Compound, Space group, Theory, Result
tetragonal Mg2PdPt, I4/mmm, DFT (r2SCAN), states at Fermi level with spin-orbit coupling 0.23 per eV per atom
orthorhombic Bi2HfF11, Ibam, DFT (r2SCAN), states at Fermi level with spin-orbit coupling 0.22 per eV per atom
orthorhombic BaAgIn2Sn, Imm2, DFT (r2SCAN), states at Fermi level with spin-orbit coupling 0.28 per eV per atom
Nb14PtSn, Cmmm, DFT (r2SCAN), states at Fermi level with spin-orbit coupling 0.91 per eV per atom
monoclinic Hf4ZrGa, C2/m, DFT (r2SCAN), states at Fermi level with spin-orbit coupling 0.87 per eV per atom
cubic TiPtCuZn, F-43m, DFT (r2SCAN), states at Fermi level with spin-orbit coupling 0.69 per eV per atom; cohesive energy with spin-orbit coupling 4.34 eV/atom
monoclinic Tl2InUTe4, P2/m, r2SCAN+rVV10, states at Fermi level with spin-orbit coupling 0.31 per eV per atom
orthorhombic Mg6InSn2, Immm, DFT (r2SCAN), states at Fermi level with spin-orbit coupling 0.43 per eV per atom